Simulation summary

Compound  Space group  Case  Functional  Remark  Result
MoAs2  C2/m  (010) surface, 9.8 Å film  GAM  -  D(E) averaged from about 0.2 eV below to about 0.2 eV above EF 0.559 states/eV per atom
(11-20)-oriented GaHf4GeC2 surface  P-6m2, no. 187  8.2 Å thick layer  r2SCAN  -  average nearest-neighbor distance 2.298 angstrom; slab thickness d between the centres of the outermost atoms 6.571 angstrom; minimum interatomic distance 2.125 angstrom
Mo2WTa3N4  P4mm, no. 99  -  MS-PBEl  -  D(E) averaged from about 0.4 eV below to about 0.4 eV above EF 0.313 states/eV per atom
IrN2  P21/c, no. 14  point defect S(N) (site 1 of 2), 1 out of 32  PBEsol  -  ΔE_sub 0.72 eV
(001)-oriented AuCs5Br4 surface  I4/mmm, no. 139  18.0 Å thick layer  HSE12  -  calculated band-gap energy 3.46 eV
orthorhombic PtSi  Pnma  Cd substituting for Si, 1 in 16  HSE06  -  D(E) averaged from about 0.4 eV below to about 0.4 eV above EF 0.187 states/eV per atom
Nb3S4  P63/m, no. 176  point defect Ti(Nb), 1 out of 12  PBEsol  -  D(E) averaged from about 0.4 eV below to about 0.4 eV above EF 0.414 states/eV per atom
CaIrP  P213  (001) surface, 6.1 Å film  HSE12s  -  D(E) averaged from about 0.2 eV below to about 0.2 eV above EF 0.469 states/eV per atom
Cu3WMo3YO12  R-3, no. 148  -  MACE-MPA-0 (machine-learned potential)  -  cell volume per atom 11.6 Å³/atom
YNi2Al3  P6/mmm  neutral Y vacancy (6-fold site), 36-atom cell  HSE06  -  D(E) averaged from about 0.4 eV below to about 0.4 eV above EF 0.326 states/eV per atom
(010)-oriented BiIn2Au3 surface  Cmcm, no. 63  3.8 Å thick layer  HSE06  -  D(E) averaged from about 0.2 eV below to about 0.2 eV above EF 0.376 states/eV per atom
Al4CuNi2Co  P4mm, no. 99  neutral point defect Co(Ni) (site 1 of 2), 32-atom host supercell  r2SCAN  -  D(E) averaged from about 0.4 eV below to about 0.4 eV above EF 0.303 states/eV per atom; spin polarization near EF 7.75 %; total spin magnetic moment of the cell 3.763 Bohr magnetons; max. atomic spin moment ms 1.103 Bohr magnetons
(001)-oriented BiIrTe surface  P213, no. 198  16.3 Å thick layer  LDA  -  electron affinity 4.80 eV
NbScHfB6  P-6m2, no. 187  -  RPA@r2SCAN  -  formation enthalpy -0.95 eV/atom
InHf4C2As  P-6m2, no. 187  -  HSE06  -  D(E) averaged from about 0.2 eV below to about 0.2 eV above EF 0.326 states/eV per atom
(010)-oriented NbTi5 surface  Amm2, no. 38  6.5 Å thick layer  HSE06  doubtful: it includes the strain energy of another functional's geometry  E_surf 2.05 J m⁻²